Computed values

| Compound | Space group | System | Functional | Remark | Result |
|---|---|---|---|---|---|
| As1 P2 Sb3 Sc6 | C2/m | -1% equibiaxial strain in (010) | HSE12s+SOC | - | computed band gap 0.00 eV |
| Fe2 Ir1 Pt3 Rh3 | Cm | - | DFT-PBEsol | not the ground state | volume 13.7 Å³/atom |
| C12H12N2Te2 | P-1 | - | HSE06+D3 | - | lattice constant a 6.778 Å; lattice constant b 7.723 Å; lattice constant c 7.708 Å; density 2.225 g/cm³; mean distance to the nearest neighbour 1.216 Å; shortest distance from Te to its first shell of neighbours 2.117 Å |
| Cr2C | I4/mcm | - | PBEsol+DMFT | - | largest lasting moment of a d shell in the paramagnet 0.180 μB; largest instantaneous moment of a d shell 1.882 μB; mass enhancement of the quasiparticles 1.240 |
| Ni6FeIr | P-3m1 | - | DFT (r2SCAN) | - | net moment 1.08 μB/atom |
| Hf1 In2 O7 Si1 | Cm | -0.8% [001] uniaxial strain | hybrid DFT (HSE06) | - | computed smallest direct gap 4.492 eV; energy relative to the unstrained cell 0.236 meV/atom; uniaxial stress, positive in tension -0.935 GPa |
| Pd3 Pt1 Y2 | R-3m | - | MACE-MPA-0 (machine-learned potential) | - | bulk modulus 127 GPa |
| MoCrSb4 | Cm | +2.4% biaxial strain in the (001) plane, other dimensions held | DFT (r2SCAN) | - | net moment 0.00 μB/atom |
| Hf3 S4 Te2 | P3m1 | - | r2SCAN+D3(BJ) | - | energy of formation -1.57 eV/atom |
| MoNi9As2 | P4/mmm | +3.6% biaxial strain in the (110) plane | DFT-PBEsol | - | volume 11.8 Å³/atom |
| Br4 I2 Sn3 | P-3m1 | +2% equibiaxial strain in (0001) | r2SCAN+rVV10 | doubtful: the result may have an error that comes from the set-up or the analysis | mean electron mass 0.59 m_e |
| Mg2 Se4 Si1 | Fd-3m | - | optPBE-vdW | - | longitudinal speed of sound in a polycrystal 4.915 km/s; transverse speed of sound in a polycrystal 2.695 km/s; elastic Debye temperature 315.0 K |